First-principles data

Compound, Case, Method, Remark, Result
CsCl-type NiAl(110) / CsCl-type IrAl(110) junction, "stacking listed from the bottom, up to 2.3% strain, close-packed rows aligned", PBEsol, the same calculation in r2SCAN missed its lab check; an idealized interface, work of adhesion between NiAl (bottom) and IrAl (top) 3.91 J m⁻²
the bcc Mo(110) / L12 Al3Lu(111) junction, "listed from the bottom up, matched at 18:4 surface cells, strained by up to 2.3%, close-packed rows parallel", PBEsol, the same calculation in r2SCAN missed its lab check; an idealized interface, work of adhesion between bottom Mo and top Al3Lu 3.88 J m⁻²
fcc Cu(111) / 1 atomic plane of rock-salt TiN(001) / fcc Cu(111) junction, "layers named in order from the bottom, domain matching 5:3:5 in surface cells, strain within 2.3%, close-packed rows offset in azimuth by 14° then 14° relative to the preceding layer, two leads crystallographically aligned", PBEsol, the same calculation in r2SCAN missed its lab check; an idealized interface, work of adhesion Wad of the interface between TiN and the top Cu layer 1.84 J m⁻²
CsCl-type RuAl(110) / CsCl-type RhAl(110) junction, "stacking listed from the bottom, up to 0.1% strain, close-packed rows aligned", PBEsol, the same calculation in r2SCAN missed its lab check; an idealized interface, work of adhesion between RuAl (bottom) and RhAl (top) 4.86 J m⁻²
contact between the (0001) faces of hexagonal close-packed osmium and hexagonal close-packed ruthenium, "stacking listed from the bottom, up to 0.6% strain, close-packed rows aligned", RPBE, the same calculation in r2SCAN missed its lab check; an idealized interface, "Os/Ru work of adhesion, Os lower and Ru upper 5.31 J m⁻²"
D022 Al3Nb(112) / 7 atomic planes of Ta-terminated rock-salt TaN(111) / D022 Al3Nb(112) junction, "layers named in order from the bottom, domain matching 3:10:3 in surface cells, strain within 1.4%, close-packed rows offset in azimuth by 28° then 28° relative to the preceding layer, two leads crystallographically aligned", RPBE, the same calculation in r2SCAN missed its lab check; an idealized interface; a lower structure may exist, work of adhesion between the TaN and the upper Al3Nb 3.49 J m⁻²
the bcc Mo(110) / B20 CoSi(001) junction, "listed from the bottom up, matched at 8:3 surface cells, strained by up to 2.2%, each crystal's close-packed rows turned from the last one's by 10°", r2SCAN, this method missed its lab check; an idealized interface, work of adhesion between bottom Mo and top CoSi 3.72 J m⁻²
the coincidence interface of NiAl(110) with Ta-terminated WC-type TaN(0001), "matched at 13:20 surface cells, rotated by 16.1°, TaN strained by 1.5% and -0.6%", r²SCAN+rVV10, the same calculation in r2SCAN missed its lab check; an idealized interface, work of adhesion of the interface 4.67 J m⁻²
heterostructure of two (110)-oriented body-centered cubic tungsten leads separated by 6 atomic planes of (001)-oriented TiN in the rock-salt structure, "bottom-to-top order, 15:12:15 commensurate interface supercell (surface cells per layer), max. strain 2.2%, layer-to-layer twist of close-packed rows 8°, then 8°", PBEsol, the same calculation in r2SCAN missed its lab check; an idealized interface, work of adhesion Wad of the interface between TiN and the top W layer 2.71 J m⁻²
bcc Mo(110) / 4 atomic planes of hcp Ti(0001) / fcc Cu(111) junction, "bottom-to-top order, 10:9:12 commensurate interface supercell (surface cells per layer), max. strain 1.9%, layer-to-layer twist of close-packed rows 0°, then 29°", r2SCAN, this method missed its lab check; an idealized interface, work of adhesion (between the lower Mo and the Ti) 4.76 J/m²; adhesion energy between the titanium layer and the upper copper 3.32 J m⁻²
bcc Mo(110) / C2/m CuAl(010) junction, "layers listed bottom to top, 19:2 commensurate supercell, up to 0.6% strain, close-packed directions misaligned by 2° between successive crystals", RPBE, the same calculation in r2SCAN missed its lab check; an idealized interface, work of adhesion between bottom Mo and top CuAl 2.98 J m⁻²
D022 Al3Nb(112) / 7 atomic planes of N-terminated rock-salt TiN(111) / D022 Al3Nb(112) junction, "layers named in order from the bottom, domain matching 3:10:3 in surface cells, strain within 3.1%, close-packed rows offset in azimuth by 28° then 28° relative to the preceding layer, two leads crystallographically aligned", PBEsol, the same calculation in r2SCAN missed its lab check; an idealized interface; a lower structure may exist, work of adhesion between the TiN and the upper Al3Nb 3.69 J m⁻²
coincidence interface of Rh(111) with bcc Ta(110), "6:5 lattice match, 19.5° rotation, strains of -0.4% and -2.4% in Ta", r2SCAN, this method missed its lab check; an idealized interface, work of adhesion of the interface 5.40 J m⁻²
fcc Ir(111) / Mo-terminated A15 Mo3Si(001) junction, "layers listed bottom to top, 15:4 commensurate supercell, up to 1.1% strain, close-packed directions misaligned by 14° between successive crystals", RPBE, the same calculation in r2SCAN missed its lab check; an idealized interface, work of adhesion between bottom Ir and top Mo3Si 4.63 J m⁻²
fcc Ir(111) / 1 atomic plane of hcp Ru(0001) / fcc Ir(111) junction, "listed from the bottom up, strained by up to 0.4%, close-packed rows parallel, the two leads twinned", r2SCAN, this method missed its lab check; an idealized interface, adhesion energy between the ruthenium layer and the upper iridium 5.71 J m⁻²
CsCl-type RuAl(110) / CsCl-type IrAl(110) junction, "stacking listed from the bottom, up to 0.2% strain, close-packed rows aligned", r2SCAN, this method missed its lab check; an idealized interface; it has moments that may be an artifact, work of adhesion between RuAl (bottom) and IrAl (top) 4.94 J m⁻²
bcc W(110) / Si-terminated fluorite CoSi2(111) junction, "layers listed bottom to top, 12:7 commensurate supercell, up to 1.4% strain, close-packed directions misaligned by 24° between successive crystals", RPBE, the same calculation in r2SCAN missed its lab check; an idealized interface, work of adhesion between bottom W and top CoSi2 3.30 J m⁻²
bcc W(110) / 7 atomic planes of Ta-terminated rock-salt TaN(111) / fcc Cu(111) junction, "bottom-to-top order, 10:9:12 commensurate interface supercell (surface cells per layer), max. strain 4.1%, layer-to-layer twist of close-packed rows 0°, then 29°", r2SCAN, this method missed its lab check; an idealized interface; a lower structure may exist, work of adhesion of the interface between the lower W and the TaN layer 6.48 J m⁻²; work of adhesion Wad of the interface between TaN and the top Cu layer 3.96 J m⁻²
the fcc Cu(111) / Si-terminated fluorite CoSi2(111) junction, "listed from the bottom up, matched at 9:4 surface cells, strained by up to 0.5%, close-packed rows parallel", r2SCAN, this method missed its lab check; an idealized interface, work of adhesion between bottom Cu and top CoSi2 2.65 J m⁻²
all-(111) fcc Ir/rock-salt TaN/fcc Ir junction with 7 atomic planes of N-terminated TaN, "bottom/middle/top, surface cell ratio 4:3:4, ε_max = 0.7%, in-plane rotation of close-packed rows between adjacent crystals 30° (lower interface), 30° (upper interface), twin-related leads", PBEsol, the same calculation in r2SCAN missed its lab check; an idealized interface; a lower structure may exist, work of adhesion Wad of the interface between TaN and the top Ir layer 1.70 J m⁻²
fcc Cu(111) / Al3-terminated C15 Al2La(111) junction, "layers listed bottom to top, 16:3 commensurate supercell, up to 0.8% strain, close-packed directions misaligned by 30° between successive crystals", RPBE, the same calculation in r2SCAN missed its lab check; an idealized interface; a lower structure may exist, work of adhesion between bottom Cu and top Al2La 1.97 J m⁻²
CsCl-type NiAl(110) / 4 atomic planes of bcc Mo(110) / CsCl-type NiAl(110) junction, "bottom-to-top order, 4:6:4 commensurate interface supercell (surface cells per layer), max. strain 2.5%, layer-to-layer twist of close-packed rows 16°, then 16°", r2SCAN, this method missed its lab check; an idealized interface, work of adhesion of the interface between Mo and the upper NiAl 3.75 J m⁻²
hcp Ru(0001) / C49 ZrSi2(001) junction, "layers listed bottom to top, 17:4 commensurate supercell, up to 1.9% strain, close-packed directions misaligned by 11° between successive crystals", RPBE, the same calculation in r2SCAN missed its lab check; an idealized interface, work of adhesion between bottom Ru and top ZrSi2 3.01 J m⁻²
the coincidence interface of B20 CoSi(001) with N-terminated TiN(111), "matched at 6:15 surface cells, rotated by 0°, TiN strained by 1.5% and -2.4%", r2SCAN, this method missed its lab check; an idealized interface; the interface was relaxed in a higher electronic state; its electronic or magnetic state is unsure, "work of adhesion of the interface 1.67 J m⁻²; W_sep for adhesive failure, both faces keeping their interfacial atoms 1.67 J m⁻²"
CsCl-type RhAl(110) / Ti-terminated rock-salt TiN(111) (7 atomic planes) / CsCl-type RhAl(110) junction, "bottom-to-top order, 6:10:6 commensurate interface supercell (surface cells per layer), max. strain 1.7%, layer-to-layer twist of close-packed rows 19°, then 19°", r2SCAN, this method missed its lab check; an idealized interface, work of adhesion between the TiN and the upper RhAl 3.84 J m⁻²
N-terminated rock-salt TiN(111) / Al-terminated θ-CuAl2(110) junction, "layers listed bottom to top, 19:7 commensurate supercell, up to 1.4% strain, close-packed directions misaligned by 10° between successive crystals", RPBE, the same calculation in r2SCAN missed its lab check; an idealized interface; a layer is distorted or partly rebuilt; a lower structure may exist, work of adhesion between TiN (bottom) and CuAl2 (top) 1.97 J m⁻²
fcc rhodium (111) junction with a 4-atomic-plane rock-salt TaN(001) liner, "bottom/middle/top, surface cell ratio 15:10:15, ε_max = 2.2%, in-plane rotation of close-packed rows between adjacent crystals 4° (lower interface), 4° (upper interface), twin-related leads", RPBE, the same calculation in r2SCAN missed its lab check; an idealized interface, work of adhesion Wad of the interface between TaN and the top Rh layer 3.19 J m⁻²
(0001) hcp Ru/(001) bcc Mo heterojunction, "layers listed bottom to top, 5:3 commensurate supercell, up to 2.6% strain, close-packed directions misaligned by 14° between successive crystals", r2SCAN, this method missed its lab check; an idealized interface; it has moments that may be an artifact; a lower structure may exist, "Ru/Mo work of adhesion, Ru lower and Mo upper 4.73 J m⁻²"
all-(111) fcc Cu/rock-salt TaN/fcc Cu junction with 7 atomic planes of Ta-terminated TaN, "layers named in order from the bottom, domain matching 13:9:13 in surface cells, strain within 1.5%, close-packed rows offset in azimuth by 14° then 14° relative to the preceding layer, two leads crystallographically aligned", PBEsol, the same calculation in r2SCAN missed its lab check; an idealized interface, work of adhesion of the interface between the lower Cu and the TaN layer 4.27 J m⁻²; work of adhesion Wad of the interface between TaN and the top Cu layer 4.31 J m⁻²
fcc Cu(001)/Rh(001) bimetal junction with fcc Rh, "listed from the bottom up, coherent, strained by up to 3.1%, close-packed rows parallel", PBEsol, the same calculation in r2SCAN missed its lab check; an idealized interface, "Cu/Rh work of adhesion, Cu lower and Rh upper 4.47 J m⁻²"
the C54 TiSi2(001) / 7 atomic planes of N-terminated rock-salt TiN(111) / C54 TiSi2(001) junction, "listed from the bottom up, matched at 3:7:3 surface cells, strained by up to 3%, each crystal's close-packed rows turned from the last one's by 18° then 18°, with a the shortest axis and c the longest", PBEsol, the same calculation in r2SCAN missed its lab check; an idealized interface, work of adhesion between the TiN and the upper TiSi2 3.31 J m⁻²
the L12 Al3Sc(111) / 4 atomic planes of bcc Ta(110) / L12 Al3Sc(111) junction, "listed from the bottom up, matched at 4:15:4 surface cells, strained by up to 4%, each crystal's close-packed rows turned from the last one's by 22° then 22°, the two leads aligned", RPBE, the same calculation in r2SCAN missed its lab check; an idealized interface, work of adhesion of the interface between Ta and the upper Al3Sc 2.64 J m⁻²